Calculations on AgRbF₃ (space group I4/mcm) with r²SCAN yield a mass density of 5.03 g/cm3, an energy relative to competing phases of -32 meV per atom, a cohesive energy Ec of 3.32 eV atom⁻¹ and a Fermi-level density of states of 0.22 per eV per atom.
With PBE, we obtain for Pt₂Li (space group Fd-3m) a mass density of 12.83 g/cm3, an energy relative to competing phases of 52 meV per atom, a cohesive energy Ec of 4.66 eV atom⁻¹ and a Fermi-level density of states of 0.36 per eV per atom.
Calculations on BeTiSi (space group P-6m2) with r²SCAN yield a mass density of 3.73 g/cm3, an energy relative to competing phases of 43 meV per atom, a cohesive energy Ec of 4.93 eV atom⁻¹ and a Fermi-level density of states of 0.21 per eV per atom.
With r²SCAN, we obtain for LaTe₂ (space group P4/nmm) a mass density of 6.74 g/cm3, an energy relative to competing phases of 5 meV per atom, a cohesive energy Ec of 4.44 eV atom⁻¹ and a Fermi-level density of states of 0.17 per eV per atom. When it is measured, the density is 6.82 g/cm³ (Fe2As structure).
Calculations on KHS (space group P2₁/m) with rev-vdW-DF2 yield a mass density of 1.77 g/cm3 and an energy relative to competing phases of -119 meV per atom. Experiment gives KHS (rhombohedral, R-3m) a density of 1.69 g/cm³ (directly measured, not from X-rays).
Calculations on Ti₃Al₂S₆Cl₆ (space group P-31m) with r2SCAN+D4 yield a mass density of 2.79 g/cm3 and an energy relative to competing phases of 5 meV per atom.
Calculations on RhLaN (space group P4/mmm) with r²SCAN yield a mass density of 7.88 g/cm3, a cohesive energy Ec of 5.72 eV atom⁻¹ and a Fermi-level density of states of 0.42 per eV per atom.
With r2SCAN+rVV10, we obtain for LaCsGeTe₄ (space group P2₁) a mass density of 5.22 g/cm3, an energy relative to competing phases of 2 meV per atom and a cohesive energy Ec of 3.79 eV atom⁻¹.
With optB86b-vdW, we obtain for InNaBr₃ (space group R-3) a mass density of 4.00 g/cm3 and an energy relative to competing phases of 79 meV per atom.
With r²SCAN, we obtain for perovskite TaThN₃ a mass density of 11.42 g/cm3, an energy relative to competing phases of 227 meV per atom and a cohesive energy Ec of 7.14 eV atom⁻¹.
With r2SCAN+D4, we obtain for AlSiTe₃ (space group P-31m) a mass density of 4.95 g/cm3 and an energy relative to competing phases of -21 meV per atom.
With r²SCAN, we obtain for Sn₃IrRh₂ (space group Amm2) a mass density of 10.64 g/cm3, an energy relative to competing phases of -1 meV per atom, a cohesive energy Ec of 5.04 eV atom⁻¹ and a Fermi-level density of states of 0.21 per eV per atom.